Simulation summary

Q: What does rev-vdW-DF2 give for Al4 Ni1 Pd1 Ru4 (space group Amm2) (under uniaxial strain of -1.5% in the [001] direction)?
A: The density of electronic states g(E) within roughly 0.2 eV on either side of the Fermi level is 1.055 states/eV per atom.

Task: estimate the optB88-vdW result for IrAgSn4 (space group P4/mmm).
Answer: density of electronic states g(E) within roughly 0.4 eV on either side of the Fermi level 0.463 states/eV per atom

Task: estimate the mBEEF result for Mn2 Sc1 Si2 (space group I4/mmm) (remark: doubtful).
Answer: heat of formation -0.50 eV/atom

Task: estimate the DFT (PBEsol) result for Al3 Nb1 Ta2 Ti3 W3 (space group Cmm2).
Answer: longitudinal acoustic velocity (polycrystalline average) 5.088 km/s, aggregate shear-wave velocity V$_{S}$ 2.655 km/s and θ$_{D}$ from the mean sound velocity 349.9 K

Task: estimate the PET-OMat-S (machine-learned potential) result for Cd2 Mg2 S1 Se5 Sn2 (space group Cm).
Answer: heat of formation -0.70 eV/atom

Q: What does r2SCAN meta-GGA give for Hg1 Mg1 Te4 Zn2 (space group P3m1) (-2% equibiaxial strain in (0001))?
A: The volume is 30.7 Å³/atom.

Task: estimate the PET-OMat-S (machine-learned potential) result for Ba2AgAuAs2 (space group P-6m2).
Answer: bulk modulus B 49 GPa

Task: estimate the HSE06 hybrid DFT result for Zr2TiPdSi4 (space group Pm).
Answer: density of electronic states g(E) within roughly 0.2 eV on either side of the Fermi level 0.342 states/eV per atom

Task: estimate the DFT (PBEsol) result for Mg2 S7 Zn5 (space group R3m).
Answer: elastic stiffness constant C$_{13}$ 44.22 GPa, elastic stiffness constant C$_{33}$ 132.8 GPa, elastic stiffness constant C$_{44}$ 20.83 GPa, polycrystalline Poisson's ratio ν (Hill average) 0.331, longitudinal acoustic velocity (polycrystalline average) 5.519 km/s and aggregate shear-wave velocity V$_{S}$ 2.774 km/s

Task: estimate the r2SCAN+D4 result for Ca3S2Te (space group P-3m1) (-1.5% biaxial strain in the (0001) plane).
Answer: volume 25.4 Å³/atom

Task: estimate the r2SCAN meta-GGA result for Be3 Cd1 S6 Zn2 (space group P3m1).
Answer: heat of formation -1.00 eV/atom

Q: What does WC give for ordered Na$_{0.5}$Li$_{1.5}$Se (space group P-4m2)?
A: The calculated band gap is 2.83 eV.

Task: estimate the PET-OMAD-S (machine-learned potential) result for stannite Cu$_{2}$HgGeTe$_{4}$ (space group I-42m).
Answer: modulus of rigidity (Hill average) 18.14 GPa, Young's modulus E in the Hill approximation 48.68 GPa, elastic stiffness constant C$_{11}$ 67.19 GPa, elastic stiffness constant C$_{12}$ 45.00 GPa, elastic stiffness constant C$_{13}$ 43.81 GPa and elastic stiffness constant C$_{33}$ 63.50 GPa

Task: estimate the optB88-vdW result for Co2 Cu1 Ni3 (space group P4/mmm).
Answer: density of electronic states g(E) within roughly 0.4 eV on either side of the Fermi level 1.084 states/eV per atom, DOS spin polarization near E$_{F}$ -60.18 % and highest spin magnetic moment among all atomic sites 1.646 Bohr magnetons

Task: estimate the HSE06+D3(BJ) result for Br1 F1 I1 Sc1 (space group R3m).
Answer: frequency of the highest optical mode at Γ in the computed cell 339.0 cm-1

Q: What does B3LYP give for ordered MgS$_{0.5}$Te$_{0.5}$ (space group R3m)?
A: The calculated smallest valence-to-conduction band gap at the same k-point is 2.787 eV.

Q: What does DFT (PBEsol) give for N2 Ru1 Ta1 (space group Pmm2)?
A: The heat of formation is -0.42 eV/atom.

Task: estimate the PET-MAD-S 1.6 (machine-learned potential) result for Ta4AlSi (space group I422).
Answer: bulk modulus B 175 GPa

Task: estimate the SOGGA11 result for Ga1 Mg1 Sr1 Zn2 (space group Imm2).
Answer: density of electronic states g(E) within roughly 0.2 eV on either side of the Fermi level 0.583 states/eV per atom

Task: estimate the PET-OMat-S (machine-learned potential) result for V2Pd3 (space group I4/mmm).
Answer: elastic stiffness constant C$_{44}$ 94.80 GPa, polycrystalline Poisson's ratio ν (Hill average) 0.308, longitudinal acoustic velocity (polycrystalline average) 5.381 km/s, aggregate shear-wave velocity V$_{S}$ 2.832 km/s and θ$_{D}$ from the mean sound velocity 387.5 K

Task: estimate the DFT (PBEsol) result for Br6 Mg1 Rb1 Sc1 (space group P312).
Answer: heat of formation -1.82 eV/atom

Task: estimate the HISS+SOC result for Cd1 Cu1 Si1 (space group F-43m).
Answer: density of electronic states g(E) within roughly 0.2 eV on either side of the Fermi level 0.278 states/eV per atom and average v$_{F}$ 12.03 10⁵ m/s

Q: What does PET-OMAD-S (machine-learned potential) give for magnesium hafnate (space group R3c)?
A: The bulk modulus B is 163 GPa.

Task: estimate the DFT (PBEsol) result for ScPt2Ni (space group P4/mmm).
Answer: elastic stiffness constant C$_{12}$ 166.8 GPa, elastic stiffness constant C$_{13}$ 155.5 GPa, elastic stiffness constant C$_{33}$ 293.0 GPa, elastic stiffness constant C$_{44}$ 116.4 GPa, highest spin magnetic moment among all atomic sites 0.358 Bohr magnetons and polycrystalline Poisson's ratio ν (Hill average) 0.292

Q: What does r2SCAN+D4 give for Cs2Al2Se3S (space group Pm) (remark: doubtful: it includes the strain energy of another functional's geometry)?
A: The heat of formation is -1.40 eV/atom.

Task: estimate the DFT (PBEsol) result for Ag4 Ca1 P2 (space group R-3m) (remark: without LO-TO splitting).
Answer: maximum zone-center phonon frequency (no LO-TO splitting) 224 cm-1

Task: estimate the HSE06 hybrid DFT result for Al1 Ga1 Sc1 (space group Cmcm).
Answer: bulk modulus B 88 GPa

Task: estimate the DFT (PBEsol) result for ordered ZnS$_{0.5}$Te$_{0.5}$ (space group P3m1).
Answer: lattice parameter along the a axis 4.038 angstrom, lattice parameter c 6.646 angstrom, crystal density 5.139 g cm⁻³ and ⟨d$_{NN}$⟩ 2.402 angstrom

Task: estimate the PET-OMAD-S (machine-learned potential) result for Au1 Ga6 La1 (space group P4/mmm).
Answer: lowest q = 0 optical phonon frequency ν$_{opt}$ (minus sign if imaginary) 29.04 cm-1

Task: estimate the MACE-MPA-0 (machine-learned potential) result for Ni1 Ta2 V1 (space group P4/mmm) (remark: without LO-TO splitting).
Answer: maximum zone-center phonon frequency (no LO-TO splitting) 200 cm-1

Q: What does PET-OMat-S (machine-learned potential) give for Ga1 Sc1 Zn2 (space group P4/mmm)?
A: The modulus of rigidity (Hill average) is 28.62 GPa, the Young's modulus E in the Hill approximation is 76.20 GPa, the elastic stiffness constant C$_{11}$ is 96.39 GPa, the elastic stiffness constant C$_{12}$ is 88.08 GPa, the elastic stiffness constant C$_{13}$ is 50.97 GPa and the elastic stiffness constant C$_{33}$ is 108.1 GPa.

Q: What does r2SCAN meta-GGA give for Ba2 N6 Ta1 V1 (space group Amm2) (remark: doubtful: the cell and its end members may not have kept one structure)?
A: The ΔH$_{mix}$ relative to BaVN$_{3}$ (Cmcm) and BaTaN$_{3}$ (Cmcm) is 12.68 meV/atom.